When the recoil ejection of SiCl3 from the surface of H-passivated Si0.5Ge0.5(100)-2×1 (one H on every dimer atom) after an uptake of 2.4 HCl/nm² (SiCl3 launched as a whole with 3.928 eV along the outward normal, its Si having 1 bond to surface Ge and lying 1.08 Å below the outermost atom, 1.22 nm² surface cell, T = 0 K, single trajectory) is calculated with r2SCAN molecular dynamics, the highest force resisting detachment of SiCl3 from the surface is 1.88 eV/Å, the vertical displacement of SiCl3 at maximum force is 0.760 Å, the θ of ejected SiCl3 (from the normal, on clearing the surface) is 31 deg, the lateral kinetic energy of SiCl3 as it clears the surface is 0.05 eV, the rotation-vibration kinetic energy of the SiCl3 fragment as it breaks free of the surface is 0.07 eV and the E_kin of the slab at the instant the ejected SiCl3 clears the surface is 0.48 eV. When the recoil ejection of SiCl3 from the surface of H/Si(100)-(2×1) (1 H per dimer atom) + HCl (5.1 nm⁻²) (COM kick to SiCl3 along the outward normal, E_recoil = 4.402 eV, 1 Si-Si bond to slab, group's Si at depth 1.07 Å from topmost atom, A_cell = 1.18 nm², T = 0 K, one run) is calculated with r2SCAN molecular dynamics, the highest force resisting detachment of SiCl3 from the surface is 2.15 eV/Å, the vertical displacement of SiCl3 at maximum force is 1.45 Å, the θ of ejected SiCl3 (from the normal, on clearing the surface) is 19 deg, the lateral kinetic energy of SiCl3 as it clears the surface is 0.02 eV, the rotation-vibration kinetic energy of the SiCl3 fragment as it breaks free of the surface is 0.05 eV and the E_kin of the slab at the instant the ejected SiCl3 clears the surface is 0.94 eV.